First-principles data

r2SCAN + T-matrix and Boltzmann transport gives O on N's site in wurtzite InN (P63mc) (charge +1, no free-carrier scattering, 1e20 defects/cm³, averaged over directions) (remark: this method missed its lab check on dopants that give free carriers; the defect's scattering is probably a little low) a κ_lat at 300 K with the defect modeled as a pure force-constant perturbation of 97.7 W/mK.

PBEsol (partly with r2SCAN force constants) + T-matrix and Boltzmann transport predicts that C on Al's site in wurtzite AlN (P63mc) (neutral, 1 unpaired electron, C relaxed off the site, 1e20 defects/cm³) (remark: the same calculation in r2SCAN missed its lab check; leaves out scattering by the defect's spin or reorientation) has a κL (⊥ c, 300 K) of 179 W/mK and a lattice thermal conductivity along the c axis at 300 K of 168 W/mK.

HSE06 (partly with r2SCAN force constants) + T-matrix and Boltzmann transport predicts that a Ce substitutional (CeC) in cubic diamond (carbon) (charge +2, no free-carrier scattering) (remark: the same calculation in r2SCAN missed its lab check on dopants that give free carriers; rough, as it's largely extrapolated to long waves; from a small supercell, whose images affect the defect strongly) has a κ_lat(300 K) at a defect concentration of 1×10²¹ cm⁻³ of 97.1 W/mK.

r2SCAN + T-matrix and Boltzmann transport predicts that vanadium substituting for Al in corundum (aluminium oxide) (charge -1, 3 unpaired electrons, no free-carrier scattering, averaged over directions) (remark: this method missed its lab check on dopants that give free carriers; the defect's scattering is probably a little low; leaves out scattering by the defect's spin or reorientation) has a lattice contribution to the thermal conductivity at 300 K with 1 × 10¹⁷ defects per cm³ of 39.5 W/mK, a phonon thermal conductivity at 300 K and a defect density of 1 × 10¹⁸ cm⁻³ of 39.5 W/mK, a phonon contribution to the thermal conductivity at 300 K with 1 × 10¹⁹ defects per cm³ of 38.9 W/mK, a lattice thermal conductivity κL (300 K, 1e20 defects/cm³) of 34.7 W/mK and a κ_lat(300 K) at a defect concentration of 1×10²¹ cm⁻³ of 22.2 W/mK.

r2SCAN + T-matrix and Boltzmann transport gives F substituting for C (FC) in 3C-carborundum (F-43m) (charge +3, no free-carrier scattering, 1e20 defects/cm³) (remark: this method missed its lab check on dopants that give free carriers; rough, as a distortion around the defect is nearly unstable) a LTC at 300 K with the defect modelled solely by its mass difference ΔM of 487 W/mK.

HSE06 (partly with r2SCAN force constants) + T-matrix and Boltzmann transport predicts that a vacancy on P's site in zinc-blende GaP (F-43m) (charge +1, no free-carrier scattering) (remark: the same calculation in r2SCAN missed its lab check on dopants that give free carriers; the defect's scattering is probably a little low; a lower structure may have been missed; this charge state may not be the stable one; rough, as an atom is too loosely held to be harmonic) has a lattice contribution to the thermal conductivity at 300 K with 1 × 10¹⁷ defects per cm³ of 112 W/mK, a phonon thermal conductivity at 300 K and a defect density of 1 × 10¹⁸ cm⁻³ of 97.0 W/mK, a phonon contribution to the thermal conductivity at 300 K with 1 × 10¹⁹ defects per cm³ of 59.0 W/mK and a lattice thermal conductivity κL (300 K, 1e20 defects/cm³) of 24.7 W/mK.

HSE06 (partly with r2SCAN force constants) + T-matrix and Boltzmann transport gives Bi on Ga's site in wurtzite GaN (P63mc) (neutral, averaged over directions) (remark: the same calculation in r2SCAN missed its lab check) a lattice contribution to the thermal conductivity at 300 K with 1 × 10¹⁷ defects per cm³ of 236 W/mK, a phonon thermal conductivity at 300 K and a defect density of 1 × 10¹⁸ cm⁻³ of 219 W/mK, a phonon contribution to the thermal conductivity at 300 K with 1 × 10¹⁹ defects per cm³ of 168 W/mK and a lattice thermal conductivity κL (300 K, 1e20 defects/cm³) of 78.0 W/mK.

r2SCAN + T-matrix and Boltzmann transport predicts that Cu on In's site in zinc-blende InP (F-43m) (charge -2, no free-carrier scattering, 1e20 defects/cm³) (remark: this method missed its lab check on dopants that give free carriers; the defect's scattering is probably a little low; the change in the bonds probably reaches beyond the atoms calculated) has a κ_lat at 300 K with boundary scattering (L = 20 nm) of 4.22 W/mK, a κ_lat at 300 K with boundary scattering (L = 100 nm) of 10.3 W/mK and a κ_lat at 300 K with boundary scattering (L = 1000 nm) of 23.3 W/mK.